Computed values

monoclinic CdIrSr2 (#8), (001)-plane biaxial strain: +2.25% / DFT (PBEsol) / a: 8.126 Å / unit-cell parameter b: 4.684 Å / cell length c: 7.765 Å / calculated density: 5.751 g/cm3 / average nearest-neighbor distance: 2.986 Å / shortest Ir–X distance (X in the first shell): 2.707 Å
rhombohedral FrSe2Y (#166), +0.8% [11-20] uniaxial strain / HSE06 hybrid DFT / a: 4.263 Å / cell length c: 25.40 Å / calculated density: 5.825 g/cm3 / average nearest-neighbor distance: 3.087 Å / shortest Fr–X distance (X in the first shell): 3.657 Å / distance from Fr to its farthest first-shell neighbor: 3.659 Å
chalcopyrite copper gallium telluride / r2SCAN meta-GGA / a: 6.032 Å / cell length c: 12.02 Å / calculated density: 5.901 g/cm3 / average nearest-neighbor distance: 2.590 Å / average distance between Cu and its 4 nearest neighbours: 2.570 Å [measured: a = 6 Å (chalcopyrite, 300 K), density 5.99 g/cm³ (chalcopyrite)]
rhombohedral Ga2O5Zn2 (#160) / HSE06 hybrid DFT / a: 3.181 Å / cell length c: 33.67 Å / calculated density: 5.913 g/cm3 / average nearest-neighbor distance: 1.948 Å / shortest O–X distance (X in the first shell): 1.837 Å / distance from O to its farthest first-shell neighbor: 2.068 Å
orthorhombic ordered In1.5Ga0.5O3 (#36), 12 GPa / r2SCAN meta-GGA / a: 8.350 Å / unit-cell parameter b: 10.48 Å / cell length c: 5.154 Å / calculated density: 7.516 g/cm3 / average nearest-neighbor distance: 1.953 Å / average of the 7 shortest interatomic distances from the In site: 2.216 Å
hexagonal Br2IK (#194) / r2SCAN meta-GGA / a: 5.231 Å / cell length c: 16.44 Å / calculated density: 2.778 g/cm3 / average nearest-neighbor distance: 2.875 Å
rhombohedral Al2N5Sc2Y (#160), (0001)-plane biaxial strain: +3% / HSE06 hybrid DFT / a: 3.211 Å / cell length c: 37.67 Å / calculated density: 4.484 g/cm3 / average nearest-neighbor distance: 2.219 Å / shortest Al–X distance (X in the first shell): 2.157 Å / distance from Al to its farthest first-shell neighbor: 2.182 Å
P (R-3m), at 4 GPa / HSE06+D3 / a: 7.455 Å / cell length c: 10.08 Å / calculated density: 2.545 g/cm3 / average nearest-neighbor distance: 2.175 Å / shortest P–X distance (X in the first shell): 2.175 Å / distance from P to its farthest first-shell neighbor: 2.176 Å [measured: P (white (cubic), I-43m) at ambient pressure: density 1.82 g/cm³]
monoclinic Cl2Se2Th (#12) / r²SCAN+D3(BJ) / a: 6.945 Å / unit-cell parameter b: 13.35 Å / cell length c: 6.833 Å / calculated density: 5.170 g/cm3 / average nearest-neighbor distance: 2.615 Å / cell angle beta (conventional cell): 110.9 °
trigonal Al2B6N5P3 (#156) / r2SCAN meta-GGA / a: 2.954 Å / cell length c: 19.72 Å / calculated density: 3.140 g/cm3 / average nearest-neighbor distance: 1.708 Å
monoclinic AgAuGa4In2La2 (#5), (001)-plane biaxial strain: -0.8% / r2SCAN meta-GGA / a: 6.185 Å / unit-cell parameter b: 11.25 Å / cell length c: 6.313 Å / calculated density: 8.248 g/cm3 / average nearest-neighbor distance: 2.712 Å / shortest Au–X distance (X in the first shell): 2.481 Å
BaLa2SnO6 (R3), +1.5% uniaxial strain along [0001] / r2SCAN meta-GGA / a: 6.080 Å / cell length c: 15.96 Å / calculated density: 6.139 g/cm3 / average nearest-neighbor distance: 2.206 Å / shortest O–X distance (X in the first shell): 2.094 Å / distance from O to its farthest first-shell neighbor: 2.536 Å